{"formula": "MnV3S8", "sg": "P63mc", "xc": "r2SCAN", "F_vib including zero-point energy at 50 K [meV per atom]": 43, "F_vib including zero-point energy at 100 K [meV per atom]": 41, "F_vib including zero-point energy at 200 K [meV per atom]": 29, "F_vib including zero-point energy at 298 K [meV per atom]": 7, "F_vib including zero-point energy at 600 K [meV per atom]": -102, "F_vib including zero-point energy at 1000 K [meV per atom]": -304}
{"formula": "Na3Li3Sc2F12 garnet", "xc": "r2SCAN", "F_vib including zero-point energy at 50 K [meV per atom]": 53, "F_vib including zero-point energy at 100 K [meV per atom]": 51, "F_vib including zero-point energy at 200 K [meV per atom]": 39, "F_vib including zero-point energy at 298 K [meV per atom]": 19, "F_vib including zero-point energy at 600 K [meV per atom]": -82, "F_vib including zero-point energy at 1000 K [meV per atom]": -273}
{"formula": "Cu3AsSe2S2", "sg": "C2", "xc": "r2SCAN", "F_vib including zero-point energy at 50 K [meV per atom]": 31, "F_vib including zero-point energy at 100 K [meV per atom]": 26, "F_vib including zero-point energy at 200 K [meV per atom]": 6, "F_vib including zero-point energy at 298 K [meV per atom]": -25, "F_vib including zero-point energy at 600 K [meV per atom]": -163, "F_vib including zero-point energy at 1000 K [meV per atom]": -406}
{"formula": "tetragonal Ca2BiH", "sg": "P4/nmm, #129", "xc": "r2SCAN", "F_vib including zero-point energy at 50 K [meV per atom]": 55, "F_vib including zero-point energy at 100 K [meV per atom]": 50, "F_vib including zero-point energy at 200 K [meV per atom]": 32, "F_vib including zero-point energy at 298 K [meV per atom]": 4, "F_vib including zero-point energy at 600 K [meV per atom]": -118, "F_vib including zero-point energy at 1000 K [meV per atom]": -336}
{"formula": "perovskite TlMnF3", "xc": "r²SCAN+U", "F_vib including zero-point energy at 50 K [meV per atom]": 32, "F_vib including zero-point energy at 100 K [meV per atom]": 26, "F_vib including zero-point energy at 200 K [meV per atom]": 4, "F_vib including zero-point energy at 298 K [meV per atom]": -29, "F_vib including zero-point energy at 600 K [meV per atom]": -172, "F_vib including zero-point energy at 1000 K [meV per atom]": -420}
{"formula": "aurivilliusite (Hg2OI)", "xc": "r²SCAN+rVV10", "F_vib including zero-point energy at 50 K [meV per atom]": 26, "F_vib including zero-point energy at 100 K [meV per atom]": 16, "F_vib including zero-point energy at 200 K [meV per atom]": -16, "F_vib including zero-point energy at 298 K [meV per atom]": -58, "F_vib including zero-point energy at 600 K [meV per atom]": -231, "F_vib including zero-point energy at 1000 K [meV per atom]": -519}
{"formula": "orthorhombic Li3SbS3", "sg": "Pna21, #33", "xc": "r2SCAN", "F_vib including zero-point energy at 50 K [meV per atom]": 42, "F_vib including zero-point energy at 100 K [meV per atom]": 39, "F_vib including zero-point energy at 200 K [meV per atom]": 25, "F_vib including zero-point energy at 298 K [meV per atom]": 0.0, "F_vib including zero-point energy at 600 K [meV per atom]": -115, "F_vib including zero-point energy at 1000 K [meV per atom]": -326}
{"formula": "tetragonal BaNb4O6", "sg": "P4/mmm, #123", "xc": "r2SCAN", "F_vib including zero-point energy at 50 K [meV per atom]": 59, "F_vib including zero-point energy at 100 K [meV per atom]": 58, "F_vib including zero-point energy at 200 K [meV per atom]": 48, "F_vib including zero-point energy at 298 K [meV per atom]": 31, "F_vib including zero-point energy at 600 K [meV per atom]": -60, "F_vib including zero-point energy at 1000 K [meV per atom]": -237}
{"formula": "ZnMoO4", "sg": "P-1", "xc": "r2SCAN", "F_vib including zero-point energy at 50 K [meV per atom]": 68, "F_vib including zero-point energy at 100 K [meV per atom]": 66, "F_vib including zero-point energy at 200 K [meV per atom]": 54, "F_vib including zero-point energy at 298 K [meV per atom]": 35, "F_vib including zero-point energy at 600 K [meV per atom]": -60, "F_vib including zero-point energy at 1000 K [meV per atom]": -241}
{"formula": "La2H4S", "sg": "R-3m", "xc": "r2SCAN", "F_vib including zero-point energy at 50 K [meV per atom]": 105, "F_vib including zero-point energy at 100 K [meV per atom]": 104, "F_vib including zero-point energy at 200 K [meV per atom]": 95, "F_vib including zero-point energy at 298 K [meV per atom]": 80, "F_vib including zero-point energy at 600 K [meV per atom]": 8, "F_vib including zero-point energy at 1000 K [meV per atom]": -138}
{"formula": "trigonal CaTaSbO6", "sg": "P-31c, #163", "xc": "r2SCAN", "F_vib including zero-point energy at 50 K [meV per atom]": 69, "F_vib including zero-point energy at 100 K [meV per atom]": 68, "F_vib including zero-point energy at 200 K [meV per atom]": 59, "F_vib including zero-point energy at 298 K [meV per atom]": 42, "F_vib including zero-point energy at 600 K [meV per atom]": -42, "F_vib including zero-point energy at 1000 K [meV per atom]": -210}
{"formula": "rhombohedral NaCrSeS", "sg": "R3m, #160", "xc": "r2SCAN", "F_vib including zero-point energy at 50 K [meV per atom]": 36, "F_vib including zero-point energy at 100 K [meV per atom]": 33, "F_vib including zero-point energy at 200 K [meV per atom]": 18, "F_vib including zero-point energy at 298 K [meV per atom]": -7, "F_vib including zero-point energy at 600 K [meV per atom]": -128, "F_vib including zero-point energy at 1000 K [meV per atom]": -346}
{"formula": "monoclinic Ba2YCu5S6", "sg": "C2/m, #12", "xc": "r2SCAN", "F_vib including zero-point energy at 50 K [meV per atom]": 30, "F_vib including zero-point energy at 100 K [meV per atom]": 25, "F_vib including zero-point energy at 200 K [meV per atom]": 5, "F_vib including zero-point energy at 298 K [meV per atom]": -27, "F_vib including zero-point energy at 600 K [meV per atom]": -166, "F_vib including zero-point energy at 1000 K [meV per atom]": -411}
{"formula": "rhombohedral K2Nd2IrO7", "sg": "R-3c, #167", "xc": "r2SCAN", "F_vib including zero-point energy at 50 K [meV per atom]": 54, "F_vib including zero-point energy at 100 K [meV per atom]": 52, "F_vib including zero-point energy at 200 K [meV per atom]": 39, "F_vib including zero-point energy at 298 K [meV per atom]": 17, "F_vib including zero-point energy at 600 K [meV per atom]": -87, "F_vib including zero-point energy at 1000 K [meV per atom]": -282}
{"formula": "KSmF4", "sg": "Pnma", "xc": "r2SCAN", "F_vib including zero-point energy at 50 K [meV per atom]": 43, "F_vib including zero-point energy at 100 K [meV per atom]": 41, "F_vib including zero-point energy at 200 K [meV per atom]": 28, "F_vib including zero-point energy at 298 K [meV per atom]": 6, "F_vib including zero-point energy at 600 K [meV per atom]": -104, "F_vib including zero-point energy at 1000 K [meV per atom]": -308}
{"formula": "orthorhombic Sb2O3", "sg": "Pccn, #56", "xc": "r2SCAN", "F_vib including zero-point energy at 50 K [meV per atom]": 57, "F_vib including zero-point energy at 100 K [meV per atom]": 53, "F_vib including zero-point energy at 200 K [meV per atom]": 39, "F_vib including zero-point energy at 298 K [meV per atom]": 16, "F_vib including zero-point energy at 600 K [meV per atom]": -90, "F_vib including zero-point energy at 1000 K [meV per atom]": -288}
{"formula": "monoclinic Cu3TaTeSe2S", "sg": "Cm, #8", "xc": "r2SCAN", "F_vib including zero-point energy at 50 K [meV per atom]": 29, "F_vib including zero-point energy at 100 K [meV per atom]": 24, "F_vib including zero-point energy at 200 K [meV per atom]": 2, "F_vib including zero-point energy at 298 K [meV per atom]": -30, "F_vib including zero-point energy at 600 K [meV per atom]": -173, "F_vib including zero-point energy at 1000 K [meV per atom]": -421}
{"formula": "orthorhombic CsCuO2", "sg": "Cmcm, #63", "xc": "r2SCAN", "F_vib including zero-point energy at 50 K [meV per atom]": 54, "F_vib including zero-point energy at 100 K [meV per atom]": 49, "F_vib including zero-point energy at 200 K [meV per atom]": 31, "F_vib including zero-point energy at 298 K [meV per atom]": 4, "F_vib including zero-point energy at 600 K [meV per atom]": -115, "F_vib including zero-point energy at 1000 K [meV per atom]": -329}
{"formula": "monoclinic AgInW2O8", "sg": "P2/c, #13", "xc": "r2SCAN", "F_vib including zero-point energy at 50 K [meV per atom]": 67, "F_vib including zero-point energy at 100 K [meV per atom]": 65, "F_vib including zero-point energy at 200 K [meV per atom]": 54, "F_vib including zero-point energy at 298 K [meV per atom]": 35, "F_vib including zero-point energy at 600 K [meV per atom]": -59, "F_vib including zero-point energy at 1000 K [meV per atom]": -237}
{"formula": "triclinic Mg2Ta2O7", "sg": "P-1, #2", "xc": "r2SCAN", "F_vib including zero-point energy at 50 K [meV per atom]": 72, "F_vib including zero-point energy at 100 K [meV per atom]": 70, "F_vib including zero-point energy at 200 K [meV per atom]": 61, "F_vib including zero-point energy at 298 K [meV per atom]": 45, "F_vib including zero-point energy at 600 K [meV per atom]": -39, "F_vib including zero-point energy at 1000 K [meV per atom]": -205}
{"formula": "BaZnTe2O7", "sg": "Ama2", "xc": "r2SCAN", "F_vib including zero-point energy at 50 K [meV per atom]": 63, "F_vib including zero-point energy at 100 K [meV per atom]": 61, "F_vib including zero-point energy at 200 K [meV per atom]": 50, "F_vib including zero-point energy at 298 K [meV per atom]": 31, "F_vib including zero-point energy at 600 K [meV per atom]": -64, "F_vib including zero-point energy at 1000 K [meV per atom]": -245}
{"formula": "monoclinic FeP3O11", "sg": "C2/c, #15", "xc": "r²SCAN+U", "F_vib including zero-point energy at 50 K [meV per atom]": 97, "F_vib including zero-point energy at 100 K [meV per atom]": 96, "F_vib including zero-point energy at 200 K [meV per atom]": 89, "F_vib including zero-point energy at 298 K [meV per atom]": 76, "F_vib including zero-point energy at 600 K [meV per atom]": 6, "F_vib including zero-point energy at 1000 K [meV per atom]": -137}
{"formula": "orthorhombic BiCrNbO6", "sg": "Cmm2, #35", "xc": "r²SCAN+U", "F_vib including zero-point energy at 50 K [meV per atom]": 65, "F_vib including zero-point energy at 100 K [meV per atom]": 64, "F_vib including zero-point energy at 200 K [meV per atom]": 55, "F_vib including zero-point energy at 298 K [meV per atom]": 38, "F_vib including zero-point energy at 600 K [meV per atom]": -49, "F_vib including zero-point energy at 1000 K [meV per atom]": -219}
{"formula": "tetragonal Sc4RuAl3", "sg": "P4/mmm, #123", "xc": "r2SCAN", "F_vib including zero-point energy at 50 K [meV per atom]": 40, "F_vib including zero-point energy at 100 K [meV per atom]": 38, "F_vib including zero-point energy at 200 K [meV per atom]": 24, "F_vib including zero-point energy at 298 K [meV per atom]": 1, "F_vib including zero-point energy at 600 K [meV per atom]": -112, "F_vib including zero-point energy at 1000 K [meV per atom]": -322}
{"formula": "Nb2TeS3", "sg": "Pm", "xc": "r²SCAN+rVV10", "F_vib including zero-point energy at 50 K [meV per atom]": 40, "F_vib including zero-point energy at 100 K [meV per atom]": 37, "F_vib including zero-point energy at 200 K [meV per atom]": 23, "F_vib including zero-point energy at 298 K [meV per atom]": -2, "F_vib including zero-point energy at 600 K [meV per atom]": -119, "F_vib including zero-point energy at 1000 K [meV per atom]": -333}
{"formula": "KOH·4H2O", "sg": "P21/c", "xc": "r²SCAN+rVV10", "F_vib including zero-point energy at 50 K [meV per atom]": 211, "F_vib including zero-point energy at 100 K [meV per atom]": 209, "F_vib including zero-point energy at 200 K [meV per atom]": 202, "F_vib including zero-point energy at 298 K [meV per atom]": 190, "F_vib including zero-point energy at 600 K [meV per atom]": 129, "F_vib including zero-point energy at 1000 K [meV per atom]": 10}
{"formula": "orthorhombic CaTi2O5", "sg": "Pbam, #55", "xc": "r2SCAN", "F_vib including zero-point energy at 50 K [meV per atom]": 70, "F_vib including zero-point energy at 100 K [meV per atom]": 69, "F_vib including zero-point energy at 200 K [meV per atom]": 62, "F_vib including zero-point energy at 298 K [meV per atom]": 47, "F_vib including zero-point energy at 600 K [meV per atom]": -32, "F_vib including zero-point energy at 1000 K [meV per atom]": -192}
{"formula": "tetragonal Hf2Ag", "sg": "I4/mmm, #139", "xc": "r2SCAN", "F_vib including zero-point energy at 50 K [meV per atom]": 20, "F_vib including zero-point energy at 100 K [meV per atom]": 14, "F_vib including zero-point energy at 200 K [meV per atom]": -13, "F_vib including zero-point energy at 298 K [meV per atom]": -51, "F_vib including zero-point energy at 600 K [meV per atom]": -213, "F_vib including zero-point energy at 1000 K [meV per atom]": -487}
{"formula": "monoclinic Ba2Cu2ThSe5", "sg": "C2/m, #12", "xc": "r²SCAN+rVV10", "F_vib including zero-point energy at 50 K [meV per atom]": 21, "F_vib including zero-point energy at 100 K [meV per atom]": 15, "F_vib including zero-point energy at 200 K [meV per atom]": -11, "F_vib including zero-point energy at 298 K [meV per atom]": -49, "F_vib including zero-point energy at 600 K [meV per atom]": -209, "F_vib including zero-point energy at 1000 K [meV per atom]": -482}
{"formula": "rhombohedral RbBe2(BO3)F2", "sg": "R-3c, #167", "xc": "r2SCAN", "F_vib including zero-point energy at 50 K [meV per atom]": 97, "F_vib including zero-point energy at 100 K [meV per atom]": 95, "F_vib including zero-point energy at 200 K [meV per atom]": 85, "F_vib including zero-point energy at 298 K [meV per atom]": 70, "F_vib including zero-point energy at 600 K [meV per atom]": -6, "F_vib including zero-point energy at 1000 K [meV per atom]": -158}
{"formula": "NaZr2(PO4)3", "sg": "R-3c", "xc": "r2SCAN", "F_vib including zero-point energy at 50 K [meV per atom]": 88, "F_vib including zero-point energy at 100 K [meV per atom]": 86, "F_vib including zero-point energy at 200 K [meV per atom]": 78, "F_vib including zero-point energy at 298 K [meV per atom]": 62, "F_vib including zero-point energy at 600 K [meV per atom]": -17, "F_vib including zero-point energy at 1000 K [meV per atom]": -173}
{"formula": "tetragonal MnInAlS4", "sg": "I-4, #82", "xc": "r2SCAN", "F_vib including zero-point energy at 50 K [meV per atom]": 42, "F_vib including zero-point energy at 100 K [meV per atom]": 39, "F_vib including zero-point energy at 200 K [meV per atom]": 23, "F_vib including zero-point energy at 298 K [meV per atom]": -2, "F_vib including zero-point energy at 600 K [meV per atom]": -119, "F_vib including zero-point energy at 1000 K [meV per atom]": -334}